Simulation summary

Crystal, Symmetry, Method, Result
Sr4Ru2WO12, R-3, DFT (r2SCAN), density 6.35 g/cm³; energy above competing phases 21 meV/atom; cohesive energy 5.63 eV/atom
Mg2MoSe3, P-1, r²SCAN+rVV10, density 5.06 g/cm³; energy above competing phases 109 meV/atom; cohesive energy 4.02 eV/atom
Ba2PF, Pbca, DFT (r2SCAN), density 4.59 g/cm³; energy above competing phases 6 meV/atom; cohesive energy 4.42 eV/atom
hafnium silicide Hf7Si, P-6m2, DFT (r2SCAN), density 12.72 g/cm³; energy above competing phases 231 meV/atom; cohesive energy 6.22 eV/atom; states at Fermi level 0.78 per eV per atom